Computed values

crystal  space group  method  result
ordered ReO3-type FeZrF6  -  GGA-PBE  largest atomic magnetic moment 3.44 μ_B; volume magnetization μ_0M 0.34 T; energy by which FM order is favored over the best competing order 0.0 meV per magnetic atom
Cl5 O2 P1 S1  P21, #4  r2SCAN+D4  mean atomic volume 25.2 Å^3/atom
Hg2HfI5Cl  P1  vdW-DF3-opt2  volumetric mass density 6.01 g/cm^3
C1 Fe1 O3  C2/c, #15  r2SCAN+U  maximum altermagnetic spin splitting 0.11 eV; average altermagnetic (AM) splitting of opposite-spin bands 0.025 eV; E(lowest non-altermagnetic order) − E(lowest altermagnetic order) 2.8 meV per magnetic atom
Mn3Pd4Sn  I4/mmm  r²SCAN  volumetric mass density 9.38 g/cm^3; cohesive energy 4.16 eV atom⁻¹; electronic DOS g(E_F) 0.475 per eV per atom
Mn2Cr4Te7Se  R3m  r²SCAN  formation energy -0.55 eV atom⁻¹
Na2 O7 S2  C2, #5  r²SCAN  magnetic moment per atom 0.00 μ_B/atom
SmBiPo  Pnma  the free ion's multiplets  effective magnetic moment of the free f ion at 300 K 1.6 μ_B
KNaCrO4 (potassium sodium chromium oxide)  Imma, #74  r2SCAN+U  mean atomic volume 14.3 Å^3/atom
AlHfTaO6 (aluminum hafnium tantalum oxide)  Fdd2, #43  GGA-PBE  volumetric mass density 7.07 g/cm^3; cohesive energy 7.14 eV atom⁻¹
Cu1 P2 S6 Tl1  R3, #146  HSE  calculated energy gap 1.60 eV
C1 Cr1 Hf2 N2  P-3m1, #164  r²SCAN  G 191 GPa; E 458 GPa